First-principles data

Formula; Symmetry; System; Method; Remark; Substitutional energy [eV]
orthorhombic Ta5V5Ge6; Amm2, orthorhombic; tin incorporated on the germanium sublattice (Sn_Ge) (site 2 of 4), 1 out of 12; DFT (PBEsol); -; 1.6
cubic Zr4Co7Ge6; Im-3m, cubic; calcium incorporated on the zirconium sublattice (Ca_Zr), 1 out of 8; DFT (PBEsol); -; 1.3
rutile VO2; P42/mnm; Lu substituting for V, 1 in 8; r2SCAN meta-GGA; -; -1.8
SnSb2Te4; R-3m; V substituting for Sb, 1 in 8; DFT (PBEsol); doubtful: it includes the strain energy of another functional's geometry; 0.1
PtS; P42/m; B substituting for Pt (site 1 of 3), 1 in 16; PET-OMat-S (machine-learned potential); -; 2.6
Cu2AlBSe4; I-4; Ge substituting for B, 1 in 4; PET-OMat-S (machine-learned potential); -; 0.3
trigonal Zr6RuTe2; P31m, trigonal; phosphorus incorporated on the tellurium sublattice (P_Te), 1 out of 6; SOGGA; doubtful: it includes the strain energy of another functional's geometry; -0.9
rhombohedral HfZr2S6; R-3, rhombohedral; tantalum incorporated on the hafnium sublattice (Ta_Hf), 1 out of 4; r²SCAN+D3(BJ); doubtful; 2.3
BaWO4; C2/c; Zn substituting for W, 1 in 4; BLYP; doubtful: it includes the strain energy of another functional's geometry; 11.4
Cu2TlInS4; I-4; Si substituting for Tl, 1 in 4; HSE06 hybrid DFT; doubtful: it includes the strain energy of another functional's geometry; -0.1
monoclinic Ba2SrNBi; P2/m, monoclinic; germanium incorporated on the bismuth sublattice (Ge_Bi), 1 out of 6; r2SCAN meta-GGA; doubtful; 2.0
Ti2PBi; P63/mmc; Te substituting for P, 1 in 8; MS0; doubtful: it includes the strain energy of another functional's geometry; 1.9